crystal; space group; system; method; remark; surface energy [J/m2]; lab value
YSeO3F; P21/c; (001) surface, 10.6 Å film; rSCAN; doubtful: it includes the strain energy of another functional's geometry; 0.61; -
zinc selenide (ZnSe); R3m; (11-20) slab, t_film = 9.9 Å; HSEsol; doubtful: it includes the strain energy of another functional's geometry; 0.40; ZnSe (F-43m): surface energy = 0.6 J/m² ((110) face, fracture energy, fracture experiments)
In3NP2(110); Cmc21; t_film = 11.5 Å; r2SCAN+D3(BJ)+SOC; doubtful: it includes the strain energy of another functional's geometry; 0.76; -
LaPdAuSn2(100); P4/nmm; t_film = 4.6 Å; hybrid DFT (HSE06); doubtful: it includes the strain energy of another functional's geometry; 0.94; -